Computed values

formula, system, functional, remark, result
HBr-induced splitting of Al(OH)2(H2O)-SbH2 (AlSb model cluster) at its Al–Sb bond under aqueous conditions, "route starting with metal binding of the new group, in 1 M pre-associated etchant with 3 extra explicit solvent waters", PBE0-D3(BJ)/SMD//B3LYP-D4, "this method missed its lab check; the metal has fewer neighbors than in many solids, so may react far more easily than its film; the metal may hold too few waters; ωB97M-V's barriers on metals are below measured ones", ΔG‡ at 25 °C (maximum rise in G from the reactants or any prior minimum) 44.1 kJ/mol; log10 of the reaction rate per bond in 1/s from the Eyring equation at 25 °C with the preassociated etchant complex at 1 M 5.1
In–O scission reaction between HF and a water-solvated indium silicate cluster (In(OH)2(H2O)-OSi(OH)3), "1 M etchant, 3 more waters treated explicitly, bond from the metal to the incoming group forms first", r2SCAN-D4/SMD//B3LYP-D4, "this method missed its lab check; the metal has fewer neighbors than in many solids, so may react far more easily than its film; the metal may hold too few waters; ωB97M-V's barriers on metals are below measured ones; forms with a further bridge, which can be much lower, were left out", ΔG‡ at 25 °C (maximum rise in G from the reactants or any prior minimum) 32.3 kJ/mol; common logarithm of the transition-state theory (TST) rate per bond per second in 1 molar etchant at 25 °C 7.1
the aqueous cleavage of the Ge-H bond of GeH(GeH3)F-H (a cluster model of germanium) by HF2⁻, "3 further explicit waters, etchant at 1 mol/L, an alternative to the lowest path found, associative path", PBE0-D3(BJ)/SMD//B3LYP-D4, "this method missed its lab check; rough, as a constrained structure stands in for a saddle; ωB97M-V's barriers for Ge and SiGe are far above those from measured etch rates", ΔG‡ at 25 °C (maximum rise in G from the reactants or any prior minimum) 122.8 kJ/mol
aqueous cleavage of the Hf-O bond of Hf(OH)3-OTi(OH)3 (a cluster model of doped or mixed HfO2) by HF2⁻, "3 additional explicit water molecules, 1 M etchant, alternative to the lowest pathway found, incoming group binds to the metal first", ωB97M-V/C-PCM//B3LYP-D4, "this method missed its lab check; the vibrations don't confirm a saddle; the metal has fewer neighbors than in many solids, so may react far more easily than its film; the metal may hold too few waters; ωB97M-V's barriers on metals are below measured ones; forms with a further bridge, which can be much lower, were left out", ΔG‡ at 25 °C (maximum rise in G from the reactants or any prior minimum) 104.8 kJ/mol
aqueous hydrolysis of the silicon–nitrogen bond by H2O in silicon nitride modeled as the SiF3-NH2 cluster, "3 additional explicit water molecules, pure water, associative mechanism", DLPNO-CCSD(T)/CBS//B3LYP-D4 plus ωB97M-V/SMD solvation, this method missed its lab check; ωB97M-V's Si-N barriers are far below those from measured etch rates, "largest free energy barrier at 25 °C measured from the reactants or any preceding on- or off-pathway minimum 35.9 kJ/mol; log10 k (Eyring, per bond, k in s⁻¹, 25 °C, pure water) 6.5"
the aqueous cleavage of the Si-N bond of Si(NH2)2(OH)-NHSiH3 (a cluster model of silicon nitride) by HF, "3 further explicit waters, etchant at 1 mol/L, associative path", DLPNO-CCSD(T)/CBS//B3LYP-D4 plus ωB97M-V/SMD solvation, "this method missed its lab check; probably overstates the barrier, as another protonated group would leave first; ωB97M-V's Si-N barriers are far below those from measured etch rates", ΔG‡ at 25 °C (maximum rise in G from the reactants or any prior minimum) 56.9 kJ/mol; common logarithm of the transition-state theory (TST) rate per bond per second in 1 molar etchant at 25 °C 2.8
aqueous hydrolysis of the silicon–nitrogen bond by H2O in silicon nitride modeled as the Si(NH2)3-NHSiF3 cluster, "3 additional explicit water molecules, pure water, associative mechanism", ωB97M-V/C-PCM//B3LYP-D4, "this method missed its lab check; probably overstates the barrier, as another protonated group would leave first; ωB97M-V's Si-N barriers are far below those from measured etch rates", "largest free energy barrier at 25 °C measured from the reactants or any preceding on- or off-pathway minimum 87.5 kJ/mol; log10 k (Eyring, per bond, k in s⁻¹, 25 °C, pure water) -2.5"
the aqueous cleavage of the Ti-N bond of Ti(OH)3-NHTi(OH)3 (a cluster model of the oxidised surface of a nitride of Ti) by H2SO4, "3 further explicit waters, etchant at 1 mol/L, its parts already together, a second alternative to the lowest path found, a path on which the metal first binds the new group", r2SCAN-D4/SMD//B3LYP-D4, "this method missed its lab check; the metal has fewer neighbors than in many solids, so may react far more easily than its film; the metal may hold too few waters; ωB97M-V's barriers on metals are below measured ones; forms with a further bridge, which can be much lower, were left out", ΔG‡ at 25 °C (maximum rise in G from the reactants or any prior minimum) 46.4 kJ/mol